compound	case	theory	remark	molecular adsorption energy, E(surface + molecule) − E(surface) − E(molecule) [eV]
amorphous SiO$_{2}$ film surface with an areal OH density of 4.1/nm²	bis(acetylacetonato)dicarbonylruthenium adsorbed on a full inhibitor layer of acetic acid (bound by AcOH + OH* → C2H3O2* + H2O; 3.4 per nm²), in-plane cell area 1.45 nm²	HSE06-D3(BJ)//r2SCAN+rVV10	not checked against measurements; crowded by its periodic images; one patch of a glass that a learned potential made; the slab has a lower form	-1.06